First-principles data

At the HSE06 level, VIrRh in P63/mmc shows a computed band gap of 0.00 eV. According to HSE06, ordered Ba0.5Sr0.5ZrO3 in Imm2, #44 has a computed band gap of 5.03 eV. At the SOGGA11-X level, Al6N2PAs3 in P3m1 shows a computed band gap of 1.68 eV. According to HSE06, BiSrBaI in R3m, #160 has a computed band gap of 1.58 eV. According to GGA-PBEsol, Sn2Rh in I4/mcm, #140 (+1% biaxial strain in the (001) plane) has a computed band gap of 0.00 eV. Experimentally, unstrained Sn2Rh (C16, I4/mcm) has a band gap of 0 eV (a metal, no gap). At the r2SCAN+D3(BJ) level, Ti2ZrS4Se2 in P3m1 (-0.5% biaxial strain in the (0001) plane) shows a computed band gap of 0.00 eV. According to RS-DDH, K2SiCl6 in Fm-3m, #225 (on the lattice of Rb2SiCl6) has a computed band gap of 6.49 eV. According to HSE06, TaHf3N4 in Pmm2, #25 (+2.25% uniaxial strain along [100]) has a computed band gap of 0.00 eV. At the HISS level, ordered Mg0.25Hg0.125Zn0.625S in P3m1, #156 shows a computed band gap of 2.65 eV. At the LDA (VWN) level, Sc2InN3 in P-3m1 (at 2 GPa) shows a computed band gap of 0.91 eV. At the LDA level, ordered KSn0.5Ge0.5Br3 in R3, #146 shows a computed band gap of 1.01 eV. According to HSE06, Ti2Nb2CN3 in P2/m, #10 (on the lattice of Nb2Mo2CN3) has a computed band gap of 0.00 eV.